Simulation summary

LiCm(CO3)2 (C2/c); r²SCAN; net magnetisation 7 μB per formula unit; saturation magnetic polarisation Js 0.75 T
CmTlPo2 (R-3m); r2SCAN+rVV10; net magnetisation 0.00 μB per formula unit
Cm2SiAt2 (P-3m1); r2SCAN+rVV10; net magnetisation 14 μB per formula unit; saturation magnetic polarisation Js 0.93 T; spin polarisation at the Fermi level 100 %